According to MACE-MPA-0 (machine-learned potential), YLa₅O₉ [P3m1] ((112̄0) biaxial strain, ε = +0.75%) has a strain-induced change in total energy of 0.681 meV per atom and a mean in-plane stress σ∥ (positive = tensile) of 0.914 GPa.